Q: What does r2SCAN+U, with HSE06's ε∞ give for Ba2Co2AlF11 (P32)?
A: The highest piezoelectric coupling k² for thickness-longitudinal vibration is 6.0 %, the largest g_33 over all crystal orientations is 165.0 mV m/N, the maximum energy harvesting figure of merit e31,f²/ε is 4.2 GPa and the highest piezoelectric coupling k² for thickness-shear vibration is 9.8 %.

Task: estimate the G₀W₀@r2SCAN result for Ga2SbP (I-42d).
Answer: hole Fermi-surface complexity factor from one-shot GW 0.9, minimum directional hole effective mass (G₀W₀) 0.31 m_0, G0W0 hole effective mass along the heaviest direction 0.45 m_0, assured N_v*K* for holes from single-shot GW 0.9 and assured hole DOS mass m_dh from single-shot GW 0.37 m_0

Task: estimate the PBEsol result for half-Heusler MgPdSb.
Answer: K_0 90 GPa

Q: What does HSE06 give for Sr2Ti3O8 (C2/m)?
A: The ε_s is 86.3.

Q: What does HSE06 give for CdSnAsP (I212121)?
A: The calculated smallest valence-to-conduction band separation at the same k-point is 0.69 eV.

Q: What does HSE06 give for KYTe2 (R-3m)?
A: The calculated smallest valence-to-conduction band separation at the same k-point is 3.03 eV, the calculated SOC-corrected band gap is 1.71 eV, the density is 4.46 g/cm3 and the E_hull (compound itself excluded from the hull) is -142 meV/atom.

Task: estimate the rev-vdW-DF2 result for BiSbTe3 (R-3m).
Answer: density 7.01 g/cm3 and E_hull (compound itself excluded from the hull) 3 meV/atom

Task: estimate the r2SCAN result for V3Re (Fm-3m).
Answer: shear modulus μ 60 GPa and Young's modulus 165 GPa

Q: What does HSE06 give for TbBS3 (Pna21) (remark: 4f levels left out)?
A: The calculated band gap is 3.30 eV.

Q: What does a model fitted to full electron-phonon transport (PBEsol, on bands fitted to HSE06's) give for GaAlS3 (Cc)?
A: The n-type PF_max (averaged over directions, model fitted to full electron-phonon matrix elements) is 3.2 μW/(cm K²).

Task: estimate the r2SCAN+rVV10 result for chalcopyrite GaAlAs2.
Answer: K_0 76 GPa

Task: estimate the r2SCAN+rVV10 result for SrMg2P2 (P-3m1).
Answer: V/N 23.0 Å3/atom

Task: estimate the PBEsol, with HSE06's band energies result for Cd4BeTe5 (I-4).
Answer: hole mobility weighted by the density-of-states effective mass to the power 3/2 62 cm² V⁻¹ s⁻¹ and μ_h ⊥ c (tetragonal, trigonal or hexagonal) 110 cm² V⁻¹ s⁻¹

Task: estimate the r2SCAN result for the (11-20) facet of Hf9W4Co (P63/mmc) (spin-paired calculation).
Answer: surface energy γ 2.41 J/m²

Q: What does r2SCAN give for Mn3Co3Ga2 (R3m)?
A: The shear modulus μ is 85 GPa and the Young's modulus is 213 GPa.

Task: estimate the HSE06 result for BiTa3O9 (P21/m).
Answer: calculated smallest valence-to-conduction band separation at the same k-point 4.31 eV

Task: estimate the HSE06 result for Sc2GeTe4 (R-3m).
Answer: calculated band gap 1.23 eV

Q: What does r2SCAN+U with independent particles and r2SCAN+U's gap, where absorption reaches 1 per μm give for RaV13O18 (P1) (gap: own, wavelength: 227, thickness: 500)?
A: The photon energy at which the absorption coefficient reaches 1 μm⁻¹ is 0.79 eV.

Task: estimate the r2SCAN+rVV10 result for KInO (C2/m).
Answer: magnetic moment per atom 0.00 Bohr magnetons per atom

Q: What does r2SCAN give for Zr2MnFe3 (R-3m)?
A: The magnetic moment per atom is 1.18 Bohr magnetons per atom.

Task: estimate the r2SCAN result for CaCuGa4 (Cmcm).
Answer: density 5.97 g/cm3, E_hull (compound itself excluded from the hull) 46 meV/atom, energy of cohesion 3.22 eV atom⁻¹ and density of states at the Fermi level 0.24 per eV per atom

Q: What does r2SCAN with the coupling to phonons give for Zr2TiC3 (Immm) (spin-orbit: if heavy)?
A: The Sommerfeld coefficient γ (r2SCAN, SOC-corrected where applicable) is 2.37 mJ/(mol K²).

Task: estimate the r2SCAN+rVV10 result for LiGeSbTe3 (P3m1).
Answer: V/N 27.6 Å3/atom

Q: What does r2SCAN give for Y3MgAl (P42nm) (wavelength: 555, thickness: 200)?
A: The CIELAB b* is 3, the C* (CIE L*C*h) is 5, the flat-surface solar absorptance is 44 %, the light transmittance τ_v of a layer of thickness 200 nm under daylight illumination is 0.00 %, the photon-energy span of the hyperbolic band is 0.00 eV and the reflectance difference between polarizations at 555 nm is 2 points.

Q: What does r2SCAN+U give for BaCu2O2 (I41/amd)?
A: The four-phonon contribution to the total scattering rate of heat-carrying phonons at 300 K (BTE, r2SCAN+U) is 18.1 % and the r2SCAN+U isotope effect P = κ_pure/κ_nat − 1 on the lattice thermal conductivity at 300 K is 0.5 %.

Q: What does r2SCAN+U give for BaTbCuO2(BO3) (P4bm)?
A: The V/N is 12.2 Å3/atom.

Task: estimate the Boltzmann equation in r2SCAN result for Mo3N2 (R-3m) (remark: without scattering by electrons; metallic, and in good metals electrons carry most of the heat; the lattice part leaves out scattering by electrons, so may be too high).
Answer: ratio of the largest to the smallest principal lattice thermal conductivity at 300 K calculated with r2SCAN 1.48, lowest directional κ_L at 300 K (r2SCAN) 17.41 W m-1 K-1 and mean κ_lat at T = 300 K obtained by solving the phonon Boltzmann equation with r2SCAN force constants 23.01 W m-1 K-1

Q: What does AMSET without the carriers' screening of phonons (r2SCAN's bands fitted to HSE06's, with spin-orbit coupling) give for ZnAlPSe (Pca21) (temperature: 900, bands: hse06, carriers: holes, doping: 19)?
A: The μ_p at 900 K from AMSET is 8 cm² V⁻¹ s⁻¹, the μ_h (AMSET, 900 K, second-best axis) is 8 cm² V⁻¹ s⁻¹, the polar optical phonon (POP) fraction of intrinsic hole scattering at 900 K is 94 %, the Fröhlich scattering rate for holes in the pristine material at 900 K is 201.1 per ps, the μ_p from AMSET at 900 K and 10¹⁹ holes/cm³ is 7 cm² V⁻¹ s⁻¹ and the σ (p = 10¹⁹ cm⁻³, 900 K, AMSET) is 11 S/cm.

Q: What does phonons alone in PBEsol, with the spins held in order, at 300 K give for Fe2MnAl (I4/mmm) (remark: relaxed again into space group I4/mmm)?
A: The phonon-limited electron MFP at 300 K is 1.0 nm and the phonon contribution to the electrical resistivity at 300 K is 192.84 uOhm cm.

Task: estimate the HSE06 result for Sc2SeS2 (Immm).
Answer: E_f -2.06 eV atom⁻¹

Task: estimate the r2SCAN+rVV10 result for the (032) surface of Ag2HgGeS4 (Pc) (remark: perhaps lowered by a distortion).
Answer: surface energy γ 0.40 J/m²

Task: estimate the r2SCAN result for the (1 1 0) facet of Y3C5 (P4/mmm).
Answer: surface energy γ 1.21 J/m²